Crystal  Symmetry  Functional  Result
orthorhombic La2Rh2Al  Cmce, no. 64  r2SCAN meta-GGA  unscreened plasma energy of free electrons 3.18 eV; least unscreened plasma energy over polarisations 3.01 eV; lowest plasmon 11.94 eV; sunlight absorbed by an opaque piece 44 %; daylight through a 10 nm film 24 %; width of hyperbolic range 0.00 eV
tetragonal Na2SrF4  I4_1/amd, no. 141  HSE06 hybrid DFT  computed least direct gap 8.40 eV; computed band gap with spin-orbit coupling 8.37 eV